Simulation summary

compound  case  functional  remark  quadrupole coupling C_Q of ¹⁷O [MHz]  field-gradient asymmetry η
amorphous oxide with a metal composition of In:Ga:Zn = 1:2:1  O atom (bonded to 2 In and 1 Ga at 1.86 to 2.07 Å), quenched sample no. 4, free of defects  DFT (r2SCAN)  such values missed their lab check; a learned potential made the glass  5.19  0.54